Simulation summary

a zero-bias junction of FE Hf0.5Zr0.5O2(001) (Pca2_1) with O-terminated IrO2(100) on both sides (8 cation planes thick, ordered alloy, rutile IrO2 strained to fit the film, abrupt single-domain model, polarization counted from cubic fluorite, with 1/2 O removed for each outermost cation at its top interface, polarized away from the top interface, at the interface that the polarization points toward) was studied in r2SCAN+rVV10 (remark: not checked against measurements; the film reconstructed here), where its distance from the film's outermost cations to the electrode's first plane equals 1.49 Å, its buckling of the electrode's first plane equals 0.51 Å, its Bader charge of the nearer half of the electrode equals -2.48 e/nm², its mean Bader charge of the film's outermost O equals -1.15 e and its greatest height of the film's O beyond its outermost cations equals 1.23 Å.

a PbTiO3(001) thin-film capacitor (polar tetragonal P4mm phase) with Co-terminated CoAl(001) electrodes at zero bias (short circuit) (16 cation planes thick, ending in TiO2 below and PbO above, CsCl-type CoAl strained to fit the film, abrupt single-domain model, polarized toward the top interface, at the interface that the polarization points away from) was studied in r2SCAN+rVV10 (remark: not checked against measurements), where its distance from the film's outermost cations to the electrode's first plane equals 2.12 Å, its buckling of the electrode's first plane equals 0.00 Å, its Bader charge of the nearer half of the electrode equals 2.73 e/nm², its mean Bader charge of the film's outermost O equals -1.17 e and its greatest height of the film's O beyond its outermost cations equals 0.28 Å.

Within r2SCAN+rVV10, a short-circuited Ru(0001)/ZrO2(111)/Ru(0001) capacitor with a polar Pca2_1 film (6 cation planes thick, hcp Ru strained to fit the film, abrupt single-domain model, polarization counted from cubic fluorite, with 1/2 O removed for each outermost cation at its top interface, polarized away from the top interface, at the interface that the polarization points away from) (remark: not checked against measurements) is found to have a distance from the film's outermost cations to the electrode's first plane of 2.59 Å, a buckling of the electrode's first plane of 0.17 Å, a Bader charge of the nearer half of the electrode of -2.19 e/nm², a mean Bader charge of the film's outermost O of -1.27 e and a greatest height of the film's O beyond its outermost cations of 0.55 Å.

Within r2SCAN+rVV10, a short-circuited Pd(001)/PbZr0.5Ti0.5O3(001)/Pd(001) capacitor with a tetragonal P4mm film (17 cation planes thick, ending in (Zr,Ti)O2, ordered alloy, fcc Pd strained to fit the film, abrupt single-domain model, at the interface that the polarization points toward) (remark: not checked against measurements) is found to have a distance from the film's outermost cations to the electrode's first plane of 2.02 Å, a buckling of the electrode's first plane of 0.00 Å, a Bader charge of the nearer half of the electrode of -1.83 e/nm², a mean Bader charge of the film's outermost O of -1.23 e and a greatest height of the film's O beyond its outermost cations of -0.36 Å.

Within r2SCAN+rVV10, a zero-bias junction of FE ZrO2(001) (Pca2_1) with Ti-terminated TiN(111) on both sides (8 cation planes thick, rock-salt TiN strained to fit the film, abrupt single-domain model, polarization counted from cubic fluorite, with 1/2 O added for each outermost cation at its top interface, polarized toward the top interface, at the interface that the polarization points toward) (remark: not checked against measurements; the film reconstructed here) is found to have a distance from the film's outermost cations to the electrode's first plane of 2.70 Å, a buckling of the electrode's first plane of 0.34 Å, a Bader charge of the nearer half of the electrode of 8.70 e/nm², a mean Bader charge of the film's outermost O of -1.41 e and a greatest height of the film's O beyond its outermost cations of 1.58 Å.

Within r2SCAN+rVV10, a polar orthorhombic Hf0.5Zr0.5O2(111) thin film (space group Pca2_1) with iridium (111) top and bottom electrodes shorted together (6 cation planes thick, ordered alloy, fcc Ir strained to fit the film, abrupt single-domain model, polarization counted from cubic fluorite, with 1/2 O removed for each outermost cation at its top interface, polarized toward the top interface, at the interface that the polarization points toward) (remark: not checked against measurements) is found to have a distance from the film's outermost cations to the electrode's first plane of 2.47 Å, a buckling of the electrode's first plane of 0.26 Å, a Bader charge of the nearer half of the electrode of -5.11 e/nm², a mean Bader charge of the film's outermost O of -1.27 e and a greatest height of the film's O beyond its outermost cations of 0.40 Å.

Within r2SCAN+rVV10, a short-circuited Ru(0001)/Hf0.5Zr0.5O2(111)/Ru(0001) capacitor with a polar Pca2_1 film (6 cation planes thick, ordered alloy, hcp Ru strained to fit the film, abrupt single-domain model, polarization counted from cubic fluorite, with W in place of the metal of the electrode's first plane at its top interface, polarized away from the top interface, at the interface that the polarization points away from) (remark: not checked against measurements) is found to have a distance from the film's outermost cations to the electrode's first plane of 2.84 Å, a buckling of the electrode's first plane of 0.52 Å, a Bader charge of the nearer half of the electrode of 2.36 e/nm², a mean Bader charge of the film's outermost O of -1.27 e and a greatest height of the film's O beyond its outermost cations of 1.73 Å.

Within r2SCAN+rVV10, a short-circuited W(110)/Hf0.5Zr0.5O2(001)/W(110) capacitor with a polar Pca2_1 film (8 cation planes thick, ordered alloy, bcc W strained to fit the film, abrupt single-domain model, polarization counted from cubic fluorite, with Ta in place of the metal of the electrode's first plane at its top interface, polarized away from the top interface, at the interface that the polarization points away from) (remark: not checked against measurements) is found to have a distance from the film's outermost cations to the electrode's first plane of 2.88 Å, a buckling of the electrode's first plane of 0.23 Å, a Bader charge of the nearer half of the electrode of 4.70 e/nm², a mean Bader charge of the film's outermost O of -1.35 e and a greatest height of the film's O beyond its outermost cations of 1.54 Å.

Within r2SCAN+rVV10, wurtzite Al0.67Sc0.33N(0001) grown on Pt(111) and capped with Au(111), under short-circuit conditions (8 cation planes thick, ordered alloy with zigzag chains of the rarer cation, fcc Pt and fcc Au strained to fit the film, abrupt single-domain model, polarized away from the top interface, at the interface that the polarization points toward) (remark: not checked against measurements) is found to have a distance from the film's outermost cations to the electrode's first plane of 2.40 Å, a buckling of the electrode's first plane of 0.13 Å, a Bader charge of the nearer half of the electrode of -5.24 e/nm², a mean Bader charge of the film's outermost N of -2.19 e and a greatest height of the film's N beyond its outermost cations of -0.42 Å.